Mn3LaSi2 (space group P6/mmm), spin polarisation off by GGA-PBE => near-Fermi-level density of states (DOS, window half-width ≈ 0.4 eV) 1.563 states/eV per atom